Simulation summary

Task: estimate the rev-vdW-DF2 result for AlH2Cl adsorbed on the Al/Rh-terminated RhAl(110) surface.
Answer: closest Al(ads)–Rh(surf) contact 2.41 Å, shortest Al(adsorbate)–Al(surface) bond length 2.94 Å, closest H(ads)–Rh(surf) contact 1.65 Å, d_Al–Cl of the adsorbed species 2.10 Å and d_Al–H of the adsorbed species 2.03 Å

Q: What does r²SCAN+rVV10 give for AlMe2(OiPr) adsorbed on bare Rh(111) (undissociated, 1.01 molecules/nm²) (remark: partly dissociated, with a bond stretched by over 18%; at best metastable, as a reacted form is lower in r2SCAN+rVV10)?
A: The shortest bond length between an Al atom of the adsorbate and an Rh atom of the surface is 2.50 Å, the shortest bond length between an C atom of the adsorbate and an Rh atom of the surface is 2.14 Å, the shortest bond length between an O atom of the adsorbate and an Rh atom of the surface is 2.12 Å, the largest Δr(Al–C) upon adsorption is 0.377 Å, the largest Δr(Al–O) upon adsorption is 0.082 Å and the largest Δr(C–O) upon adsorption is 0.014 Å.